Simulation summary

Calculations on Ge_In at the In core of the 90° Shockley partial dislocation in indium phosphide in #216 (Burgers vector 1/6⟨112⟩, line along ⟨110⟩, glide plane (111), core structure: glide set, with the double-period reconstruction, one defect per 16.7 Å of line) with HSE06 on r²SCAN geometries (remark: the same calculation in r2SCAN missed its lab check in Si; includes the potential of a charged line, which depends on the cell) yield an E_b to the dislocation (q = +1, E_b > 0 attractive) of 0.93 eV.
With RPBE on PBEsol geometries, we obtain for platinum replacing rhodium at the pure edge (1/2)⟨110⟩ dislocation in rhodium in #225 (Burgers vector b = 1/2⟨110⟩, ξ = ⟨112⟩, glide on (111), linear defect density of 1 per 9.3 Å) (remark: the same calculation in r2SCAN missed its lab check in other metals) a defect–dislocation binding energy, positive for attraction of 0.12 eV.
With dielectric-dependent r²SCAN hybrid on r²SCAN geometries, we obtain for interstitial He at the C core of the basal 90° Shockley partial in SiC in P63mc (4H polytype, Burgers vector 1/3⟨1-100⟩, line along ⟨11-20⟩, glide plane (0001), core structure: glide set, with the single-period reconstruction, one defect per 12.3 Å of line) (remark: the same calculation in r2SCAN missed its lab check in Si; the clean core has a lower form, which was corrected for) an E_b to the dislocation (q = 0, E_b > 0 attractive) of 0.68 eV.
Calculations on S substituting for P at the Ga core of the Lomer edge dislocation in gallium phosphide in #216 (Burgers vector 1/2⟨110⟩, line along ⟨110⟩, glide plane (001), core structure: 5/7 ring, one defect per 15.4 Å of line) with r2SCAN (remark: this method missed its lab check in Si; includes the potential of a charged line, which depends on the cell; the crystal between the cell's cores is strongly sheared) yield a defect–dislocation binding energy at E_F = E_V + 0.34 eV, positive for attraction of 0.98 eV and a defect–dislocation binding energy at E_F = E_V + 1.14 eV, positive for attraction of 0.98 eV.
Calculations on interstitial N at the Lomer edge dislocation in Ge in Fd-3m (Burgers vector 1/2⟨110⟩, line along ⟨110⟩, glide plane (001), core structure: 5/7 ring, one defect per 16.1 Å of line) with HSE06 on r²SCAN geometries (remark: the same calculation in r2SCAN missed its lab check in Si; may be much too strong, as the cell's other dislocations add to the shear; an electronic state is unsure; the crystal between the cell's cores is strongly sheared) yield an E_b to the dislocation (q = +1, E_b > 0 attractive) of 1.46 eV and an E_b to the dislocation (q = -1, E_b > 0 attractive) of 1.81 eV.
Calculations on Ge_Ga at the Ga core of the 90° Shockley partial dislocation in gallium arsenide in #216 (Burgers vector 1/6⟨112⟩, line along ⟨110⟩, glide plane (111), core structure: glide set, with the double-period reconstruction, one defect per 16.0 Å of line) with HSE06 on r²SCAN geometries (remark: the same calculation in r2SCAN missed its lab check in Si; includes the potential of a charged line, which depends on the cell) yield a defect–dislocation binding energy at E_F = E_V + 0.45 eV, positive for attraction of 0.85 eV and a defect–dislocation binding energy at E_F = E_V + 1.19 eV, positive for attraction of 0.85 eV.
With RPBE on PBEsol geometries, we obtain for substitutional Zr on the W site at the 1/2⟨111⟩ 71° mixed dislocation in tungsten in #229 (Burgers vector b = 1/2⟨111⟩, ξ = ⟨111⟩, glide on (110), linear defect density of 1 per 8.2 Å) (remark: the same calculation in r2SCAN missed its lab check) a defect–dislocation binding energy, positive for attraction of 0.86 eV.
With r2SCAN, we obtain for substitutional Pd on the Si site at the interstitial-type Frank partial dislocation in silicon in #227 (Burgers vector 1/3⟨111⟩, line along ⟨110⟩, fault plane (111), core structure: 5/7 ring, with every atom fourfold, one defect per 15.4 Å of line) (remark: this method missed its lab check) an E_b to the dislocation (q = 0, E_b > 0 attractive) of 1.66 eV.